Simulation summary

Compound & Space group & System & Functional & Remark & Result \\
\hline
La2PtGa & P2_1/m & - & PET-MAD-S 1.6 (machine-learned potential) & - & E_form -0.93 eV per atom \\
HfTaSe2Te2 & P2/m & 2D sheet, 2-layer slab & r2SCAN+D3(BJ) & - & ⟨dNN⟩ 2.681 angstrom; geometric thickness (center to center of the outermost atoms) 10.28 angstrom; mean layer spacing 6.600 angstrom \\
Zr2AuZn & P4/mmm & - & r²SCAN & - & a-axis length 3.132 angstrom; c 7.747 angstrom \\
Ir7In & Fm-3m & - & SG4 & - & mean density of states in a window of roughly ±0.4 eV centred on EF 0.822 states/eV per atom \\
Sc3Zr & - & (0001)-oriented film, ~8 Å thick, outermost Sc replaced by Y & HSE12s & - & calculated bandgap 0.00 eV \\
Mg2Zn3Al2(0 1 0) slab & C2/m & thickness t = 10.2 Å & HSE & - & mean density of states in a window of roughly ±0.2 eV centred on EF 0.375 states/eV per atom \\
Zr3O & P6_322 & - & vdW-DF2 & - & mean density of states in a window of roughly ±0.4 eV centred on EF 0.751 states/eV per atom \\
CaAuAs(11-20) slab & P-6m2 & thickness t = 6.5 Å & MACE-MPA-0 (machine-learned potential) & - & specific surface energy 0.77 J m⁻² \\
Mg8Pt2Bi3 & Cmmm & neutral magnesium-on-platinum antisite, 26-site supercell & r²SCAN & - & mean density of states in a window of roughly ±0.4 eV centred on EF 0.337 states/eV per atom \\
Heusler ErPd2Sn(1 1 0) slab & - & thickness t = 7.1 Å & GGA-PBEsol & - & work function φ 3.64 eV \\
SnPtO4 & C2/m & 2D sheet, 2-layer slab & sX-LDA & - & CBM depth below vacuum 5.53 eV \\
Ge6SiC(0 1 0) slab & Cm & thickness t = 9.4 Å & r²SCAN & - & ⟨dNN⟩ 2.183 angstrom; slab thickness between the outermost nuclei 8.698 angstrom; smallest interatomic separation 1.830 angstrom \\
RuCo4Al5 & - & (101)-oriented film, parent-cubic {510} orientation, with a thickness of about 11 Å & GGA-PBEsol & - & mean density of states in a window of roughly ±0.2 eV centred on EF 0.640 states/eV per atom; spin polarisation in the vicinity of the Fermi level -21.11 %; maximum site-projected spin moment 1.450 μ_B \\
ZrTiPdIn & P4mm & - & MGGAC & - & calculated bandgap 0.00 eV \\
Ga4AlP2Sb3 & R3m & cadmium substituting for gallium (site 3 of 4), substituted fraction x = 1/16 & PBEsol+D3(BJ) & doubtful: it includes the strain energy of another functional's geometry & substitution energy E_sub 0.44 eV \\
YHfP2(11-20) slab & R-3m & thickness t = 7.6 Å & r2SCAN+SOC & - & specific surface energy 1.61 J m⁻² \\
magnesium metagermanate & - & (110)-oriented film, thickness ≈ 8 Å & GGA-PBEsol & - & a-axis length 4.892 angstrom; unit-cell parameter b 6.945 angstrom; ⟨dNN⟩ 1.853 angstrom; geometric thickness (center to center of the outermost atoms) 7.428 angstrom \\
Ca2AgGa6Sn & P-4m2 & neutral calcium vacancy, 30-site supercell & optB88-vdW & - & mean density of states in a window of roughly ±0.4 eV centred on EF 0.289 states/eV per atom \\
Ca5Ag4Zn & P4/mmm & - & BEEF-vdW & - & mean density of states in a window of roughly ±0.2 eV centred on EF 0.761 states/eV per atom \\
TaGe & P213 & Sn substituting for Ge, 1 in 16 & HSE & - & mean density of states in a window of roughly ±0.4 eV centred on EF 0.266 states/eV per atom \\
Hf5C4N(1 1 0) slab & C2/m & thickness t = 12.3 Å & HSE & - & work function φ 3.53 eV \\
potassium hexafluoropalladate(IV) & P-3m1 & nickel substituting for palladium, substituted fraction x = 1/6 & r2SCAN+rVV10 & - & substitution energy E_sub -1.33 eV \\
Ca3Mg2Al(1 1 0) slab & P4/mmm & thickness t = 10.8 Å & PET-MAD-S 1.6 (machine-learned potential) & - & specific surface energy 0.67 J m⁻² \\
V3W5 & P4/mmm & neutral vanadium vacancy (site 1 of 2), 32-site supercell & r2SCAN+D3(BJ) & - & mean density of states in a window of roughly ±0.4 eV centred on EF 0.676 states/eV per atom \\